rev-vdW-DF2 run on acac adsorbed on Al/Cu-terminated θ-CuAl2(101), acac: acetylacetonate finished: q_Bader(ads) = -1.02 e, ΔΦ upon adsorption (1 adsorbate per 1.41 nm²) = -0.88 eV, highest-frequency harmonic mode of the adsorbate = 3120 cm⁻¹
r²SCAN+rVV10//rev-vdW-DF2 run on reaction MoH2Cp2* → MoH2(cyclo[CCHCHCHCH])(Cp)* + H* on Mo/Si-terminated tetragonal MoSi2(110) (remark: the same calculation in rev-vdW-DF2 missed its lab check) finished: forward activation barrier from the adsorbed reactant = 0.52 eV, E_TS − E(gas-phase reactant) = -2.33 eV
r²SCAN molecular dynamics run on restructured a-Si3N4 with NH2 and NH, one impact of a neutral 5 eV O atom, target at 0 K, bombarded at normal incidence, line of incidence 1.12 Å from N (4.2 Å below the surface) and 0.41 Å from Si (5.2 Å below), depth zero at the highest host atom, negative on the vacuum side (remark: the total energy wasn't well conserved; one trajectory, not a mean; a learned potential made the glass) finished: slab KE at t = 48.8 fs = 0.25 eV, slab KE at t = 56.3 fs = 0.45 eV, slab KE at t = 63.2 fs = 1.64 eV, slab KE at t = 67.4 fs = 2.23 eV, slab KE at t = 121.4 fs = 2.75 eV, slab KE at t = 193.4 fs = 2.68 eV
HSE06 ΔSCF on r²SCAN geometries run on zinc-blende GaP (No. 216), Mg_Ga–Te_P center, charge 0, atom: Te with 3 Ga at 2.61 Å and 1 Mg at 2.72 Å, part of the defect (remark: such values missed their lab check, which had only other elements; one k-point can split like atoms by about 0.3 eV) finished: Te 3d core-level shift with respect to Te_P in the +1 charge state = -0.56 eV
harmonic transition-state theory on r²SCAN+rVV10//rev-vdW-DF2 run on reaction Ru(EtCp)* → Ru(cyclo[C(CHCH3)CHCHCHCH])* + H* on Ru(0001) (remark: the same calculation in rev-vdW-DF2 missed its lab check on barriers; an adsorbate's ring lies on the surface, and has nearly left its metal) finished: log10(k_rev/s⁻¹) at 300 °C, per site at unit coverages = 5.1
r²SCAN+rVV10 run on Hf0.5Zr0.5O2 + 12.5 at.% Ti (cation basis), orthorhombic Pbca, antipolar, lattice-matched to the polar phase's (111) plane under +2% biaxial strain, own minimum-energy orientation, cation disorder from a single Hf14Zr14Ti4O64 SQS (remark: not checked against measurements) finished: energy difference from the polar Pca2_1 film, E − E_film(Pca2_1) = 10.6 meV per formula unit
RPBE on rescaled r²SCAN geometries run on Cu (No. 225), Al-W complex formed by replacing two Cu atoms with one Al and one W, 2.66 Å pair in a 108-site cell, parent sites 2.53 Å apart, 4 host atoms common to both first shells (remark: the same calculation in r2SCAN missed its lab check on indium's pairs in Cu and Ag; may not be converged with the k-mesh) finished: E_b (positive if bound) = 0.098 eV
rev-vdW-DF2 run on RuCl4 adsorbate on Al-terminated RuAl(100) bearing 16.7 H atoms nm⁻², simulation cell of 1.07 nm² in the surface plane (remark: this method missed its lab check on clean surfaces; the layer rearranges into a higher form than its reference, and a lower one may exist; it may split as it lands) finished: adsorbate binding energy (negative = attractive) = -7.10 eV, coverage-induced change in adsorption energy from the clean surface (positive if weaker) = -0.26 eV
r2SCAN run on InAs (No. 216), uniaxial tension along [100] superimposed on a constant hydrostatic tensile stress of 2 GPa, other stress components relaxed, stress and strain relative to the hydrostatic state finished: deformation enthalpy at 15% elongation = 110.1 meV/atom, deformation enthalpy at 17.5% elongation = 149.3 meV/atom, deformation enthalpy at 20% elongation = 193.6 meV/atom, deformation enthalpy at 22.5% elongation = 242.1 meV/atom, deformation enthalpy at 25% elongation = 294.2 meV/atom, deformation enthalpy at 27.5% elongation = 348.8 meV/atom
RPBE run on Co (Fm-3m), interstitial P, ferromagnetic, most stable site, P next to 6 Co finished: net Bader charge of phosphorus = -0.27 e, Bader atomic volume of phosphorus = 11.5 Å³, atomic magnetic moment of phosphorus = 0.04 μ_B, Δμ_tot relative to the defect-free crystal = -4.3 μ_B
ωB97M-V/C-PCM//B3LYP-D4 run on the aqueous cleavage of the Sn-O bond of Sn(OH)3-OSi(OH)3 (a cluster model of a silicate of Sn) by HF2⁻, 3 further explicit waters, etchant at 1 mol/L, a path on which the metal first binds the new group (remark: this method missed its lab check; the change with temperature is unreliable; the metal has fewer neighbors than in many solids, so may react far more easily than its film; the metal may hold too few waters; ωB97M-V's barriers on metals are below measured ones; forms with a further bridge, which can be much lower, were left out) finished: log10 of the reaction rate per bond in 1/s from the Eyring equation at 80 °C with 1 M etchant = 5.7
harmonic transition-state theory on RPBE//rev-vdW-DF2 run on the reaction cyclo[CCCH2CH2CHCHCH2CH2]* → cyclo[CCCH2CH2CCHCH2CH2]* + H* on Ir(100) finished: log10(k_f/s⁻¹) at 200 °C = 11.2, log10(k_f/s⁻¹) at 300 °C = 11.5, log10(k_f/s⁻¹) at 400 °C = 11.8, log10(k_rev/s⁻¹) at 300 °C, per site at unit coverages = 6.7
r²SCAN+rVV10 run on antipolar o-Hf0.5Zr0.5O2 (Pbca) with 6.25% Ca cation substitution compensated by 3.12% vacancies on the O sublattice, lattice-matched to the polar phase's (111) plane under +2% biaxial strain, own minimum-energy orientation, cation disorder from a single Hf15Zr15Ca2O62 SQS finished: cell volume per cation = 34.46 Å³, mean biaxial stress (tension positive) = 7.2 GPa
DD-r²SCAN run on rhombohedral LaAlO3 (No. 167), point defect Sn_Al, lowest-energy configuration for each charge state (remark: rough, as the host's stress is far from linear; not checked against measurements) finished: lowest diagonal component of the elastic dipole tensor in its principal axes, for charge state +1 and a Fermi level at the valence band edge (positive if it swells the crystal) = 15.7 eV, elastic dipole tensor, middle principal component, q = +1, E_F at VBM, positive if the defect expands the lattice = 18.1 eV, largest eigenvalue of the defect force-dipole tensor at charge +1, with the Fermi level at the valence band edge (positive when the defect expands the lattice) = 18.1 eV
r²SCAN+rVV10 run on shorted metal/ferroelectric/metal capacitor with a tetragonal PbTiO3 (001) film (space group P4mm) between a SrO-ended SrRuO3(001) bottom contact and a Pd(001) top contact, 17 cation planes thick, ending in TiO2, cubic perovskite SrRuO3 and fcc Pd strained to fit the film, abrupt single-domain model, polarized toward the top interface (remark: not checked against measurements) finished: out-of-plane strain at the film center relative to bulk with the same in-plane lattice parameters = -4.2 %, mean bulk cation–anion polar displacement along the out-of-plane direction = 0.41 Å
rev-vdW-DF2 run on F adsorbed on Si-terminated ZrSi2(021), axes c < a < b, the most weakly bound atom of an adsorbed layer of 9.8 F atoms/nm² (6 per cell), with the others left on the surface, most stable site finished: height of F relative to the top atomic plane of the clean surface = 0.67 Å, nearest-neighbor F–Si distance = 1.73 Å, r(F···F) to the closest other F in the layer = 2.88 Å, Bader charge of the fluorine atom = -0.84 e